Compound & System & Method & Remark & Result \\
\hline
gaseous Sn(OH)(dmap) & name: (1-dimethylamino-2-propoxo)(hydroxo)tin & ωB97M-V//ωB97X-D3(BJ) & not checked against measurements; the ion is at best metastable; a dipole-bound anion wouldn't show in this basis & adiabatic electron affinity (rearranged anion) -0.02 eV \\
gaseous HNCO & name: isocyanic acid & PBE0-D3(BJ)//ωB97X-D3(BJ) & this method's mean absolute error is over its lab check's limit; the ion is at best metastable & adiabatic electron affinity -0.46 eV \\